Computed values

1. Sr₃Zr₂NbO₉ (space group P3̄m1), +2.25% strain applied along the [112̄0] axis: PET-OMat-S (machine-learned potential) energy relative to the unstrained structure 3.713 meV/atom, uniaxial stress (tension positive) 3.979 GPa
2. germanium(IV) bromide (GeBr₄) (space group P4̄3m): LDA theoretical minimum vertical band gap 2.156 eV
3. Ti₃Nb₂C₂N₃ (space group Imm2), -2.25% biaxial strain parallel to (001): r2SCAN largest C–ligand distance in the first coordination shell 2.175 Å, strain component in the direction normal to (001) 1.744 %
4. Ba₃HfZr₂O₉ (space group Cmmm): PBE electron band mass 0.48 m0
5. Bi2Te (space group P-3m1), +1.5% biaxial strain in the (0001) plane: PBE+D3 (remark: doubtful) average DOS within approximately ±0.4 eV of the Fermi level 0.577 states/eV per atom
6. BaCaHf2O6 (space group I-42m): PW91 average volume per atom 14.0 Å³ per atom
7. GaSbSe₂Te (space group R3m): vdW-DF-cx (remark: doubtful: it includes the strain energy of another functional's geometry) ΔH_f -0.23 eV atom⁻¹
8. K₂TaBiO₆ (space group Amm2): r2SCAN+D3(BJ)-ATM average volume per atom 13.5 Å³ per atom
9. ordered Cd₀.₅Hg₀.₅S₀.₇₅Te₀.₂₅ (space group P3m1): Stillinger-Weber (force field) average volume per atom 26.9 Å³ per atom
10. ZrSnO4 (space group Cmmm), -3% biaxial strain in the (010) plane: r2SCAN+rVV10 lowest optical-branch frequency at the BZ center (negative for an imaginary mode) 13.83 1/cm
11. FeCo₇ (space group Pmm2): r2SCAN net magnetic moment μ 1.87 μB per atom
12. Sr2HfMnO6 (space group P4/mmm), -2% uniaxial strain along [001]: PBEsol (remark: not the ground state) theoretical bandgap energy 0.00 eV
13. BaZn₂Si₂ (space group Imm2): PBEsol average volume per atom 19.9 Å³ per atom
14. hexagonal close-packed cadmium metal: PBE (remark: doubtful) mean NN distance 3.073 Å, c lattice constant 5.532 Å [expt.: a = 2.979, c = 5.617 Å (hcp, 298 K)]
15. SrVSiO5 (space group C2/c): PBE+U average volume per atom 12.4 Å³ per atom
16. 1T-platinum ditelluride, -2% biaxial strain parallel to (101̄0): LDA average DOS within approximately ±0.2 eV of the Fermi level 0.433 states/eV per atom